Relaxed structures from a DFT study of Ru on Zr's site at the prismatic ⟨a⟩ edge dislocation in Zr (P63/mmc)

They can include metastable forms and reference structures, such as a clean host or a free molecule. Learned potentials proposed many of the starting structures, and made any amorphous part.

The defect in the dipole's cell (RuZr647), relaxed in PBEsol with the first 420 atoms held:
648
Lattice="42.8226 0 0 1.4974 33.2304 0 0 0 10.2462" pbc="T T T"
Zr 22.397 1.718 0.001
Zr 19.105 1.843 0.001
Zr 42.098 1.768 0.001
Zr 2.595 1.905 0.001
Zr 5.899 1.98 0.001
Zr 9.207 1.999 0
Zr 12.515 1.992 0
Zr 15.815 1.95 0.001
Zr 27.325 4.314 0.002
Zr 37.131 4.336 0.002
Zr 24.057 4.397 0.002
Zr 40.414 4.427 0.001
Zr 20.778 4.509 0.001
Zr 0.894 4.551 0.001
Zr 17.471 4.646 0.001
Zr 4.231 4.682 0.001
Zr 7.544 4.727 0
Zr 10.853 4.735 0
Zr 14.162 4.714 0.001
Zr 28.981 7.032 0.002
Zr 32.212 7.011 0.002
Zr 35.45 7.041 0.002
Zr 25.745 7.098 0.002
Zr 38.702 7.116 0.001
Zr 22.488 7.199 0.002
Zr 41.988 7.227 0.001
Zr 19.185 7.325 0.002
Zr 2.51 7.369 0
Zr 5.886 7.537 -0.001
Zr 15.815 7.493 0.002
Zr 9.193 7.571 0
Zr 12.492 7.559 0
Zr 27.467 9.833 0.002
Zr 30.615 9.784 0.002
Zr 33.768 9.786 0.002
Zr 36.917 9.84 0.002
Zr 24.33 9.92 0.002
Zr 40.05 9.937 0.001
Zr 21.213 10.041 0.002
Zr 43.151 10.082 0
Zr 18.153 10.219 0.001
Zr 3.355 10.304 0
Zr 6.324 10.525 0
Zr 15.158 10.459 0
Zr 9.267 10.57 -0.001
Zr 12.204 10.558 0.001
Zr 29.077 12.608 0.002
Zr 32.178 12.577 0.002
Zr 35.278 12.61 0.002
Zr 25.98 12.685 0.002
Zr 38.373 12.695 0.002
Zr 22.896 12.801 0.002
Zr 41.447 12.831 0.001
Zr 1.659 13.036 0
Zr 19.847 12.976 0.001
Zr 4.687 13.236 0
Zr 16.818 13.181 0.001
Zr 7.727 13.33 0
Zr 10.751 13.344 0
Zr 13.777 13.309 0.001
Zr 24.507 15.57 0.001
Zr 21.46 15.733 0.001
Zr 42.86 15.772 0.001
Zr 18.414 15.911 0.001
Zr 3.085 15.954 0
Zr 15.351 16.044 0
Zr 6.154 16.076 0
Zr 9.221 16.135 0
Zr 12.281 16.124 0
Zr 23.054 18.491 0.001
Zr 19.999 18.65 0.001
Zr 4.565 18.797 0
Zr 16.923 18.771 0
Zr 7.654 18.88 0
Zr 10.747 18.906 0
Zr 13.839 18.861 0
Zr 21.606 21.376 0
Zr 18.519 21.497 0
Zr 6.061 21.604 0
Zr 12.302 21.647 0
Zr 15.416 21.59 0
Zr 9.18 21.653 0
Zr 20.145 24.205 0
Zr 4.434 24.31 0.001
Zr 17.028 24.303 0
Zr 7.579 24.374 0
Zr 10.735 24.395 0
Zr 13.888 24.37 0
Zr 18.805 26.991 0
Zr 5.873 27.066 0.001
Zr 9.109 27.109 0
Zr 12.341 27.111 0
Zr 15.57 27.069 0
Zr 20.538 29.638 0
Zr 4.163 29.723 0.001
Zr 17.263 29.738 0
Zr 7.441 29.791 0
Zr 10.717 29.817 0
Zr 13.992 29.8 0
Zr 22.217 32.285 0.001
Zr 2.478 32.367 0.001
Zr 18.929 32.405 0.001
Zr 5.774 32.464 0.001
Zr 9.064 32.509 0
Zr 12.359 32.514 0
Zr 15.648 32.483 0.001
Zr 20.722 0.927 2.562
Zr 0.959 1.019 2.562
Zr 17.437 1.04 2.562
Zr 4.252 1.104 2.562
Zr 7.548 1.144 2.562
Zr 10.858 1.146 2.562
Zr 14.158 1.115 2.562
Zr 25.674 3.481 2.563
Zr 38.778 3.525 2.563
Zr 22.4 3.577 2.563
Zr 42.074 3.641 2.563
Zr 19.111 3.702 2.562
Zr 2.565 3.772 2.562
Zr 5.868 3.815 2.562
Zr 9.192 3.811 2.562
Zr 12.52 3.81 2.562
Zr 15.829 3.793 2.562
Zr 30.59 6.118 2.563
Zr 33.822 6.127 2.563
Zr 24.126 6.227 2.563
Zr 27.36 6.154 2.563
Zr 37.06 6.177 2.563
Zr 20.871 6.325 2.563
Zr 40.314 6.259 2.563
Zr 0.78 6.364 2.562
Zr 4.149 6.444 2.561
Zr 7.514 6.436 2.561
Zr 10.855 6.436 2.562
Zr 14.204 6.439 2.563
Zr 17.565 6.43 2.563
Zr 32.183 8.837 2.564
Zr 25.886 8.916 2.563
Zr 29.029 8.854 2.564
Zr 35.339 8.866 2.564
Zr 38.481 8.937 2.563
Zr 22.765 9.011 2.563
Zr 41.598 9.038 2.562
Zr 19.672 9.122 2.563
Zr 1.852 9.156 2.561
Zr 7.788 9.242 2.561
Zr 10.742 9.245 2.56
Zr 13.693 9.245 2.559
Zr 4.849 9.253 2.56
Zr 16.643 9.253 2.563
Zr 27.494 11.63 2.563
Zr 30.61 11.58 2.564
Zr 33.733 11.583 2.563
Zr 36.851 11.641 2.563
Zr 24.39 11.719 2.563
Zr 39.957 11.738 2.563
Zr 21.299 11.835 2.563
Zr 43.042 11.869 2.562
Zr 3.256 12.031 2.561
Zr 18.245 11.991 2.562
Zr 6.252 12.135 2.561
Zr 9.245 12.12 2.561
Zr 12.247 12.128 2.562
Zr 15.234 12.129 2.562
Zr 25.983 14.445 2.563
Zr 22.905 14.56 2.562
Zr 41.419 14.58 2.563
Zr 19.847 14.716 2.562
Zr 1.649 14.751 2.562
Zr 4.686 14.91 2.562
Zr 16.806 14.877 2.562
Zr 7.721 14.977 2.562
Zr 10.741 14.984 2.562
Zr 13.764 14.97 2.562
Zr 24.488 17.296 2.563
Zr 21.44 17.472 2.562
Zr 18.396 17.64 2.562
Zr 3.083 17.668 2.562
Zr 6.146 17.778 2.561
Zr 9.209 17.829 2.561
Zr 12.265 17.821 2.561
Zr 15.333 17.754 2.562
Zr 20.008 20.408 2.561
Zr 16.929 20.532 2.562
Zr 4.534 20.555 2.562
Zr 7.631 20.631 2.562
Zr 13.832 20.615 2.561
Zr 10.731 20.654 2.562
Zr 18.584 23.295 2.561
Zr 6 23.404 2.562
Zr 12.303 23.443 2.561
Zr 15.45 23.387 2.561
Zr 9.15 23.45 2.561
Zr 20.449 26.014 2.561
Zr 4.234 26.131 2.562
Zr 17.187 26.119 2.561
Zr 7.483 26.199 2.562
Zr 10.718 26.221 2.562
Zr 13.95 26.192 2.561
Zr 18.88 28.819 2.561
Zr 5.808 28.908 2.562
Zr 15.611 28.906 2.561
Zr 9.079 28.956 2.562
Zr 12.346 28.957 2.561
Zr 20.542 31.496 2.562
Zr 4.143 31.59 2.562
Zr 17.265 31.596 2.562
Zr 7.425 31.656 2.562
Zr 10.708 31.683 2.562
Zr 13.991 31.662 2.562
Zr 22.397 1.718 5.124
Zr 19.105 1.843 5.124
Zr 42.098 1.768 5.124
Zr 2.595 1.905 5.124
Zr 5.899 1.98 5.124
Zr 9.207 1.999 5.123
Zr 12.515 1.992 5.123
Zr 15.815 1.95 5.124
Zr 27.325 4.314 5.125
Zr 37.131 4.336 5.125
Zr 24.057 4.397 5.125
Zr 40.414 4.427 5.124
Zr 20.778 4.509 5.124
Zr 0.894 4.551 5.124
Zr 17.471 4.646 5.124
Zr 4.231 4.682 5.124
Zr 7.544 4.728 5.123
Zr 10.853 4.735 5.123
Zr 14.162 4.714 5.124
Zr 28.981 7.032 5.125
Zr 32.212 7.011 5.125
Zr 35.45 7.041 5.125
Zr 25.745 7.098 5.125
Zr 38.702 7.116 5.125
Zr 22.489 7.199 5.125
Zr 41.988 7.227 5.124
Zr 19.185 7.325 5.125
Zr 2.51 7.369 5.123
Zr 5.886 7.537 5.122
Zr 15.815 7.493 5.125
Zr 9.193 7.571 5.123
Zr 12.492 7.559 5.123
Zr 27.467 9.833 5.125
Zr 30.615 9.784 5.125
Zr 33.768 9.786 5.125
Zr 36.917 9.84 5.125
Zr 24.33 9.92 5.125
Zr 40.05 9.937 5.124
Zr 21.213 10.041 5.125
Zr 43.151 10.082 5.123
Zr 18.153 10.219 5.124
Zr 3.355 10.304 5.123
Zr 6.324 10.525 5.123
Zr 15.158 10.459 5.123
Zr 9.267 10.57 5.123
Zr 12.204 10.558 5.124
Zr 29.077 12.608 5.125
Zr 32.178 12.577 5.125
Zr 35.278 12.609 5.125
Zr 25.98 12.685 5.125
Zr 38.373 12.694 5.125
Zr 22.896 12.801 5.125
Zr 41.447 12.831 5.124
Zr 1.659 13.036 5.123
Zr 19.847 12.975 5.125
Zr 4.687 13.236 5.123
Zr 16.818 13.181 5.124
Zr 7.727 13.33 5.123
Zr 10.75 13.344 5.123
Zr 13.776 13.309 5.124
Zr 24.507 15.57 5.124
Zr 21.46 15.733 5.124
Zr 42.86 15.772 5.124
Zr 18.414 15.911 5.124
Zr 3.085 15.954 5.123
Zr 15.351 16.044 5.124
Zr 6.154 16.076 5.123
Zr 9.221 16.135 5.123
Zr 12.281 16.124 5.123
Zr 23.054 18.491 5.124
Zr 19.999 18.65 5.124
Zr 4.565 18.797 5.123
Zr 16.923 18.771 5.124
Zr 7.654 18.88 5.123
Zr 10.747 18.906 5.123
Zr 13.839 18.861 5.123
Zr 21.606 21.376 5.123
Zr 18.519 21.497 5.123
Zr 6.061 21.604 5.123
Zr 12.302 21.647 5.123
Zr 15.416 21.59 5.123
Zr 9.18 21.653 5.123
Zr 20.145 24.205 5.123
Zr 4.434 24.31 5.124
Zr 17.028 24.303 5.123
Zr 7.579 24.374 5.123
Zr 10.735 24.395 5.123
Zr 13.888 24.37 5.123
Zr 18.805 26.991 5.123
Zr 5.873 27.066 5.124
Zr 9.109 27.109 5.123
Zr 12.341 27.111 5.123
Zr 15.57 27.069 5.123
Zr 20.538 29.638 5.123
Zr 4.163 29.723 5.124
Zr 17.263 29.738 5.123
Zr 7.441 29.791 5.123
Zr 10.717 29.817 5.123
Zr 13.992 29.8 5.123
Zr 22.217 32.285 5.124
Zr 2.478 32.367 5.124
Zr 18.929 32.405 5.124
Zr 5.774 32.464 5.124
Zr 9.064 32.509 5.124
Zr 12.359 32.514 5.123
Zr 15.648 32.483 5.124
Zr 20.722 0.927 7.685
Zr 0.959 1.019 7.685
Zr 17.437 1.04 7.685
Zr 4.252 1.104 7.685
Zr 7.547 1.144 7.685
Zr 10.857 1.146 7.685
Zr 14.158 1.115 7.685
Zr 25.674 3.481 7.686
Zr 38.778 3.526 7.686
Zr 22.4 3.577 7.686
Zr 42.074 3.641 7.686
Zr 19.111 3.702 7.685
Zr 2.565 3.772 7.686
Zr 5.868 3.815 7.685
Zr 9.192 3.811 7.685
Zr 12.52 3.81 7.685
Zr 15.829 3.793 7.685
Zr 30.59 6.118 7.686
Zr 33.822 6.127 7.686
Zr 24.126 6.227 7.686
Zr 27.36 6.154 7.686
Zr 37.06 6.177 7.686
Zr 20.871 6.325 7.686
Zr 40.314 6.259 7.686
Zr 0.78 6.364 7.685
Zr 4.149 6.444 7.684
Zr 7.513 6.436 7.684
Zr 10.855 6.436 7.685
Zr 14.203 6.439 7.686
Zr 17.565 6.43 7.686
Zr 32.183 8.837 7.687
Zr 25.886 8.916 7.686
Zr 29.029 8.854 7.687
Zr 35.339 8.866 7.687
Zr 38.481 8.937 7.686
Zr 22.765 9.011 7.686
Zr 41.598 9.038 7.685
Zr 19.672 9.122 7.686
Zr 1.852 9.156 7.684
Zr 7.788 9.242 7.684
Zr 10.742 9.245 7.683
Zr 13.693 9.245 7.682
Zr 4.849 9.253 7.683
Zr 16.643 9.253 7.686
Zr 27.495 11.63 7.686
Zr 30.61 11.58 7.687
Zr 33.733 11.583 7.687
Zr 36.851 11.641 7.686
Zr 24.39 11.719 7.686
Zr 39.957 11.738 7.686
Zr 21.299 11.835 7.686
Zr 43.042 11.869 7.685
Zr 3.256 12.031 7.684
Zr 18.245 11.991 7.685
Zr 6.252 12.135 7.684
Zr 9.245 12.12 7.684
Zr 12.247 12.129 7.685
Zr 15.234 12.129 7.685
Zr 25.983 14.445 7.686
Zr 22.905 14.56 7.686
Zr 41.419 14.58 7.686
Zr 19.847 14.716 7.685
Zr 1.649 14.751 7.685
Zr 4.686 14.91 7.685
Zr 16.806 14.877 7.685
Zr 7.721 14.977 7.685
Zr 10.741 14.984 7.685
Zr 13.764 14.969 7.685
Zr 24.488 17.296 7.686
Zr 21.44 17.472 7.685
Zr 18.396 17.64 7.685
Zr 3.083 17.668 7.685
Zr 6.146 17.778 7.684
Zr 9.209 17.829 7.684
Zr 12.265 17.821 7.684
Zr 15.333 17.754 7.685
Zr 20.008 20.408 7.684
Zr 16.929 20.532 7.684
Zr 4.534 20.555 7.685
Zr 7.631 20.631 7.685
Zr 13.832 20.615 7.684
Zr 10.731 20.654 7.685
Zr 18.584 23.295 7.684
Zr 6 23.404 7.685
Zr 12.303 23.443 7.684
Zr 15.45 23.387 7.684
Zr 9.15 23.45 7.684
Zr 20.449 26.014 7.684
Zr 4.234 26.131 7.685
Zr 17.187 26.119 7.684
Zr 7.483 26.199 7.685
Zr 10.719 26.221 7.684
Zr 13.95 26.192 7.684
Zr 18.88 28.819 7.685
Zr 5.808 28.908 7.685
Zr 15.611 28.906 7.684
Zr 9.079 28.956 7.684
Zr 12.346 28.957 7.685
Zr 20.542 31.496 7.685
Zr 4.143 31.59 7.685
Zr 17.265 31.596 7.685
Zr 7.425 31.656 7.685
Zr 10.708 31.683 7.685
Zr 13.991 31.662 7.685
Zr 25.685 1.605 0
Zr 28.961 1.555 0.001
Zr 32.242 1.556 0.002
Zr 38.806 1.664 0.003
Zr 30.59 4.272 0.005
Zr 30.643 15.417 0.001
Zr 33.688 15.408 0.001
Zr 27.574 15.459 0.002
Zr 36.752 15.478 0.001
Zr 39.816 15.596 0
Zr 29.131 18.255 0.005
Zr 32.16 18.282 0.009
Zr 38.193 18.352 0.003
Zr 41.244 18.515 -0.001
Zr 1.483 18.672 0
Zr 24.646 21.22 0.008
Zr 39.616 21.226 0.001
Zr 42.675 21.393 0.004
Zr 2.951 21.51 0.001
Zr 37.909 23.945 0.027
Zr 23.209 24.104 0.001
Zr 40.982 24.093 0.002
Zr 1.283 24.208 0
Zr 25.504 26.801 0.007
Zr 29.009 26.771 0.026
Zr 42.243 26.876 0.011
Zr 2.651 26.982 0.003
Zr 37.123 29.444 0.049
Zr 23.855 29.494 0.005
Zr 43.712 29.619 0.001
Zr 32.129 32.076 0.026
Zr 25.526 32.15 -0.001
Zr 38.706 32.155 0.019
Zr 41.991 32.236 0.009
Zr 33.639 21.247 0.116
Zr 34.951 24.173 0.151
Zr 32.673 26.735 0.308
Zr 27.291 0.729 2.563
Zr 30.586 0.722 2.563
Zr 33.88 0.711 2.563
Zr 24.009 0.806 2.562
Zr 37.152 0.779 2.562
Zr 40.454 0.88 2.563
Zr 28.938 3.422 2.563
Zr 32.226 3.416 2.563
Zr 35.489 3.448 2.563
Zr 32.157 14.324 2.563
Zr 29.069 14.361 2.563
Zr 35.248 14.367 2.564
Zr 38.336 14.466 2.564
Zr 30.617 17.112 2.563
Zr 33.664 17.107 2.563
Zr 27.549 17.161 2.563
Zr 36.724 17.196 2.563
Zr 39.793 17.333 2.563
Zr 42.845 17.506 2.562
Zr 29.099 19.898 2.563
Zr 32.094 19.927 2.563
Zr 35.118 19.917 2.564
Zr 26.06 19.994 2.562
Zr 38.154 20.073 2.563
Zr 23.036 20.218 2.561
Zr 41.192 20.262 2.563
Zr 1.436 20.434 2.562
Zr 30.526 22.591 2.563
Zr 27.614 22.685 2.562
Zr 36.32 22.731 2.564
Zr 24.697 22.985 2.562
Zr 39.413 22.999 2.563
Zr 21.681 23.174 2.561
Zr 33.31 23.172 2.563
Zr 42.516 23.19 2.563
Zr 2.84 23.308 2.562
Zr 30.637 25.575 2.562
Zr 37.096 25.642 2.563
Zr 27.243 25.697 2.562
Ru 34.055 25.665 2.563
Zr 23.811 25.907 2.562
Zr 40.507 25.887 2.563
Zr 43.817 26.024 2.563
Zr 35.128 28.153 2.563
Zr 28.808 28.515 2.563
Zr 38.694 28.498 2.563
Zr 25.501 28.586 2.562
Zr 32.045 28.61 2.563
Zr 22.155 28.706 2.562
Zr 42.047 28.706 2.563
Zr 2.525 28.823 2.562
Zr 30.414 31.24 2.562
Zr 33.791 31.23 2.562
Zr 36.975 31.224 2.563
Zr 27.137 31.27 2.562
Zr 40.314 31.319 2.563
Zr 23.832 31.372 2.562
Zr 43.667 31.484 2.562
Zr 32.674 26.735 4.817
Zr 33.639 21.247 5.009
Zr 34.95 24.173 4.975
Zr 25.686 1.605 5.126
Zr 28.96 1.555 5.125
Zr 32.242 1.556 5.123
Zr 35.526 1.597 5.127
Zr 38.805 1.664 5.123
Zr 30.59 4.272 5.121
Zr 33.858 4.284 5.128
Zr 30.643 15.416 5.126
Zr 33.688 15.408 5.126
Zr 27.574 15.459 5.125
Zr 36.752 15.477 5.126
Zr 39.816 15.596 5.126
Zr 26.092 18.325 5.129
Zr 29.131 18.255 5.121
Zr 32.16 18.281 5.117
Zr 35.148 18.263 5.129
Zr 38.193 18.351 5.122
Zr 41.244 18.514 5.126
Zr 1.483 18.672 5.125
Zr 27.643 21.089 5.134
Zr 36.588 21.09 5.145
Zr 24.646 21.22 5.117
Zr 39.616 21.226 5.126
Zr 42.675 21.392 5.122
Zr 2.951 21.51 5.124
Zr 37.91 23.946 5.099
Zr 26.186 23.989 5.134
Zr 29.075 23.961 5.131
Zr 23.209 24.104 5.123
Zr 40.982 24.092 5.125
Zr 1.283 24.208 5.126
Zr 25.505 26.801 5.116
Zr 29.012 26.771 5.097
Zr 38.994 26.762 5.133
Zr 22.091 26.897 5.126
Zr 42.243 26.876 5.115
Zr 2.651 26.982 5.122
Zr 27.198 29.4 5.128
Zr 33.831 29.425 5.127
Zr 37.124 29.445 5.077
Zr 23.855 29.494 5.119
Zr 40.407 29.488 5.13
Zr 43.712 29.619 5.125
Zr 28.836 32.075 5.136
Zr 32.129 32.076 5.099
Zr 25.526 32.15 5.126
Zr 38.706 32.155 5.106
Zr 41.991 32.236 5.117
Zr 30.645 21.107 5.157
Zr 31.965 24.057 5.23
Zr 30.531 29.37 5.153
Zr 35.431 32.11 5.153
Zr 35.792 26.843 5.315
Zr 27.299 0.727 7.686
Zr 30.578 0.702 7.686
Zr 24.008 0.805 7.685
Zr 33.87 0.754 7.686
Zr 37.172 0.789 7.686
Zr 40.469 0.888 7.686
Zr 28.941 3.423 7.686
Zr 32.205 3.418 7.686
Zr 35.498 3.458 7.686
Zr 32.152 14.323 7.687
Zr 29.067 14.361 7.686
Zr 35.252 14.368 7.687
Zr 38.336 14.467 7.687
Zr 30.616 17.109 7.686
Zr 33.655 17.111 7.687
Zr 27.555 17.163 7.686
Zr 36.728 17.202 7.686
Zr 39.79 17.342 7.686
Zr 42.844 17.507 7.686
Zr 29.103 19.9 7.686
Zr 32.144 19.893 7.686
Zr 26.056 20.008 7.685
Zr 35.087 19.965 7.686
Zr 38.143 20.081 7.686
Zr 23.038 20.215 7.685
Zr 41.19 20.272 7.686
Zr 1.433 20.435 7.686
Zr 33.504 22.627 7.685
Zr 27.637 22.729 7.686
Zr 30.567 22.691 7.687
Zr 36.367 22.872 7.686
Zr 24.687 22.956 7.685
Zr 39.415 23.012 7.687
Zr 21.678 23.175 7.684
Zr 42.52 23.182 7.686
Zr 2.844 23.308 7.686
Zr 33.908 25.649 7.686
Zr 27.217 25.738 7.684
Zr 30.519 25.712 7.687
Zr 37.338 25.679 7.686
Zr 23.82 25.895 7.684
Zr 40.587 25.903 7.686
Zr 43.83 26.03 7.686
Zr 32.138 28.367 7.685
Zr 28.818 28.497 7.686
Zr 25.472 28.587 7.685
Zr 38.679 28.56 7.686
Zr 22.157 28.708 7.685
Zr 35.433 28.656 7.686
Zr 42.061 28.704 7.686
Zr 2.534 28.824 7.686
Zr 30.485 31.208 7.686
Zr 33.701 31.24 7.686
Zr 27.139 31.269 7.685
Zr 37.092 31.29 7.686
Zr 23.827 31.37 7.685
Zr 40.355 31.362 7.686
Zr 43.667 31.49 7.686
Zr 31.966 24.056 10.143
Zr 35.792 26.842 10.056
Zr 35.525 1.598 10.245
Zr 33.858 4.284 10.244
Zr 26.092 18.325 10.243
Zr 35.147 18.265 10.244
Zr 27.643 21.089 10.237
Zr 30.645 21.106 10.216
Zr 36.588 21.09 10.228
Zr 26.186 23.989 10.238
Zr 29.075 23.961 10.245
Zr 38.995 26.761 10.24
Zr 22.092 26.897 10.244
Zr 27.197 29.401 10.244
Zr 30.53 29.369 10.218
Zr 33.831 29.425 10.244
Zr 40.407 29.488 10.242
Zr 28.836 32.075 10.235
Zr 35.432 32.11 10.219
